{"formula": "Ni8Zn3Hg3Ge2", "sg": "Amm2", "xc": "PET-OMat-S (machine-learned potential)", "remark": "doubtful: the cell and its end members may not have kept one structure", "energy of mixing from Ni4Zn3Ge and Ni4Hg3Ge in the I4/mmm structure [meV/atom]": 50.88}